{"formula": "NbMnTe2", "sg": "No. 64", "xc": "r2SCAN+rVV10", "states at the Fermi level per eV per atom of its element (Mn 3d)": 0.16, "states at the Fermi level per eV per atom of its element (Nb 4d)": 0.56, "states at the Fermi level per eV per atom of its element (Te 5s)": 0.003, "states at the Fermi level per eV per atom of its element (Te 5p)": 0.11}
{"formula": "Sn2PdMg6", "sg": "No. 189", "xc": "r2SCAN", "states at the Fermi level per eV per atom of its element (Pd 4d)": 0.060, "states at the Fermi level per eV per atom of its element (Sn 5s)": 0.029, "states at the Fermi level per eV per atom of its element (Sn 5p)": 0.62}